Formula, Space group, Functional, Result
VFePdNi, P2/m, PBEsol+DMFT, largest lasting moment of a d shell in the paramagnet 1.898 μB; largest instantaneous moment of a d shell 2.416 μB
delafossite CuFeO2, "R-3m, #166", PBEsol+DMFT, largest lasting moment of a d shell in the paramagnet 4.741 μB; largest instantaneous moment of a d shell 4.765 μB
Ti4C2AsSe, "P-6m2, #187", PBEsol+DMFT, largest lasting moment of a d shell in the paramagnet 0.084 μB; largest instantaneous moment of a d shell 1.558 μB; mass enhancement of the quasiparticles 1.114
LuCu6O8, "Fm-3m, #225", PBEsol+DMFT, largest lasting moment of a d shell in the paramagnet 0.554 μB; largest instantaneous moment of a d shell 0.901 μB; mass enhancement of the quasiparticles 5.065